{"compound": "nitrogen on the oxygen site near the interface of a-HfO2 on a-InGa3Zn2O8", "system": "a-InGa3Zn2O8 side of interface 1, d = 0.6 Å", "method": "TASK", "remark": "one site in one model; a metastable level in HSE06; the glass itself may hold the carrier; includes a wider rearrangement of the stack; the same calculation in HSE06 missed its lab check", "transition level above valence band of amorphous InGa3Zn2O8 (+1/0) [eV]": 1.96}